First-principles data

r2SCAN+rVV10 run on T-phase (P42/nmc) Hf0.5Zr0.5O2 (100) film with 8 layers of metal ions and vacuum on both sides, hkl for a 3.6 × 3.6 × 5.2 Å cell, Hf/Zr planes alternating, 1 × (O → 2 Cl) per face per 37 Å² (remark: not checked against measurements) finished: average bond length d_avg in cation layer 1 from the surface (mean of both sides of the slab) = 2.156 angstrom, average bond length d_avg in cation layer 2 from the surface (mean of both sides of the slab) = 2.167 angstrom, average bond length d_avg in cation layer 3 from the surface (mean of both sides of the slab) = 2.159 angstrom, average bond length d_avg in cation layer 4 from the surface (mean of both sides of the slab) = 2.158 angstrom
r2SCAN+rVV10 run on unsupported orthorhombic TiO2(001) film (α-PbO2 type, Pbcn, 6 cation layers), 2×1 slab supercell, top and bottom each binding 5 H2O per 50 Å² cell, (hkl) in the 4.5 × 5.5 × 4.9 Å setting (remark: not checked against measurements) finished: average bond length d_avg in cation layer 1 from the surface (mean of both sides of the slab) = 1.937 angstrom, average bond length d_avg in cation layer 2 from the surface (mean of both sides of the slab) = 1.940 angstrom, average bond length d_avg in cation layer 3 from the surface (mean of both sides of the slab) = 1.941 angstrom